orthorhombic Sr3GeO(100)/bixbyite lutetium oxide (110) heterointerface by r²SCAN+rVV10 with HSE06 band edges -> valence offset (film less substrate) 4.23 eV, conduction offset (film less substrate) -0.825 eV
CuAu-type NbIr(100) contact to tetragonal bismuth oxytelluride (101), coincidence cell 3 by r²SCAN+rVV10 with HSE06 band edges (remark: this method failed a lab check: a barrier's change between two metals on one substrate) -> hole barrier 0.924 eV
I-42m Cu2HgSiTe4(110) on I41/amd CaCrO4(101) by r²SCAN+rVV10 -> work of separation 0.372 J/m², shortest distance across 1.96 Å, interface dipole 1.43 eV
hexagonal yttrium diboride (11-20) on top of tetragonal bismuth oxyfluoride (001) by r²SCAN+rVV10 (remark: this method failed a lab check: work of separation) -> work of separation 1.22 J/m²
Pm-3m ScAl3(110) on Pm-3m Ca3PN(110) by r²SCAN+rVV10 (remark: this method failed a lab check: work of separation) -> work of separation 1.56 J/m²
hexagonal molybdenum phosphide (0001) on top of monoclinic molybdenum dioxide (100), coincidence cell 3 by r²SCAN+rVV10 -> work of separation 3.09 J/m², shortest distance across 1.96 Å, contact potential -0.0966 eV
I4/m Nb5Se4(100) on F-43m ZnSe(110) by r²SCAN+rVV10 (remark: this method failed a lab check: work of separation) -> work of separation 0.195 J/m²
monoclinic zirconium trisulfide (001)/trigonal CaCd2P2(0001) heterointerface by r²SCAN+rVV10 with HSE06 band edges -> valence offset (film less substrate) -1.85 eV, conduction offset (film less substrate) -1.50 eV